Calculated properties

| compound | symmetry | system | theory | result |
|---|---|---|---|---|
| alpha-quartz SiO2 | P3221 | B on Si's site next to Mg on Si's site, charge -1, C1 symmetry | DFT (r2SCAN) | mean separation of the defect's boron atom from 3 neighbouring oxygen atoms 1.362 Å; total magnetic moment (spin contribution) 0 Bohr magnetons |
| MgO | Fm-3m | B on Mg's site next to a vacancy of O, charge +3, Cs symmetry | HSE06 at r²SCAN's lattice | mean separation of the defect's boron atom from 3 neighbouring oxygen atoms 1.398 Å |